According to r2SCAN+rVV10, an m-ZrO$_2$ (-111) slab in vacuum (P21/c, 6 cation layers) (2 substitutional Sm (surface-layer Zr site) and 1 V_O per 44 Å² supercell, clean slab) (remark: this method missed its lab check) has an E$_{seg}$ (vs. film center, < 0 favorable) of -1.139 eV per Sm.
At the PBEsol on r2SCAN+rVV10 geometries level, a free-standing (100) slab of polar orthorhombic (Pca21) HfO$_2$ with 6 cation layers (polar axis: c, supercell: 1×2 (51 Å²), surfaces: bare, defects per supercell: 2 Sm_Hf + 1 V_O, dopant position: outermost cation layer) (remark: the same calculation in r2SCAN+rVV10 missed its lab check; the doped film is only metastable; the doped film is only metastable with the dopants in the middle; includes a rearrangement of a face with the dopants in the middle) shows an E$_{seg}$ (vs. film center, < 0 favorable) of -0.821 eV per Sm.